- orthorhombic Al₁₂FeMn in Amm2, (100) facet, top layer 2 Al, then Al and FeAl₂: DFT (r2SCAN) WF 4.6 eV
- cubic Pd₃SrO₄ in Pm-3n, (111) facet, top layer Pd₃O₄, then Sr: DFT (r2SCAN) WF 5.0 eV
- monoclinic Ta₂Y₅O₁₂ in C2/m, (100) facet, top layer Y, then Y and 2 O: DFT (r2SCAN) WF 1.5 eV
- tetragonal InPd₂Sr₅ in I4/mcm, (110) facet, top layer Sr₄Pd₂, then Pd: DFT (r2SCAN) WF 2.7 eV
- orthorhombic CuPtNiSc in Pmmm, (001) facet, top layer PtCu, then ScNi: DFT (r2SCAN) WF 4.6 eV
- cubic Bi₂Pd₃S₂ in I2₁3, (211) facet, top layer S, then PdBi, Pd, Pd and Pd: DFT (r2SCAN) WF 4.5 eV
- tetragonal Ir₂PuSi₂ in P4/nmm, (001) facet, top layer Pu, then Ir: DFT (r2SCAN) WF 2.4 eV
- orthorhombic Al₅V₂Ge₅ in Cmcm, (001) facet, top layer AlGe, then V₂AlGe: DFT (r2SCAN) WF 4.2 eV
- orthorhombic Al₂ZnPt₂NiZr₃ in Amm2, (010) facet, top layer half a plane of Al, then Pt: DFT (r2SCAN) WF 4.5 eV
- Sc4S3 in Cmmm, (010) surface, ending in Sc2S over Sc2S2: DFT (r2SCAN) WF 2.9 eV
- rhombohedral Rh₉Y₄Ge₅ in R-3m, (10-11) facet, top layer half a plane of Y, then Rh, Y and Rh: DFT (r2SCAN) WF 3.4 eV
- tetragonal AuCuHf₂ in P4mm, (101) facet, top layer Hf, then Hf and Au: DFT (r2SCAN) WF 3.7 eV
- cubic SnCu₃ in Pm-3m, (110) facet, top layer half a plane of Cu, then CuSn: DFT (r2SCAN) WF 4.4 eV
- tetragonal Co₄Fe₃Si in I4/mmm, (101) facet, top layer half a plane of Co, then Fe, Co, Fe, Co and Fe: DFT (r2SCAN) WF 4.2 eV
- cubic SnAg₃ in Fm-3m, (111) facet, top layer half a plane of Ag, then Ag and Sn: DFT (r2SCAN) WF 4.2 eV
- rhombohedral Fe₅NiO₈ in R-3m, (01-12) facet, top layer Fe, then NiFeO₄: DFT (r2SCAN) WF 3.9 eV